Computed values

Formula  Symmetry  Theory  Remark  Mixing enthalpy with respect to P1 FeSi₄P₄ and P1 FeSi₄As₄ [meV/atom]
FeSi₄As₃P  P1  HSE12  doubtful: it includes the strain energy of another functional's geometry  14.62